With r²SCAN, we obtain for Ir3Fe4 [I4/mmm] a density of states N(E) averaged over approximately EF ± 0.4 eV of 0.710 states/eV per atom, a spin polarization around the Fermi energy of -3.32 % and a maximum local spin moment of 3.133 μB.
With r²SCAN, we obtain for aluminum at the indium position (12-fold site) in Sc3Rh2In4 [P-6] (1 out of 12) a density of states N(E) averaged over approximately EF ± 0.4 eV of 0.511 states/eV per atom.
With LDA, we obtain for gallium at the aluminum position in Nb5Al [C2/m] (1 out of 4) a density of states N(E) averaged over approximately EF ± 0.4 eV of 0.938 states/eV per atom.
With HSE06, we obtain for a neutral interstitial oxygen atom in SrAg9Zn3 [C2/m] (26-atom simulation cell) a density of states N(E) averaged over approximately EF ± 0.4 eV of 0.268 states/eV per atom.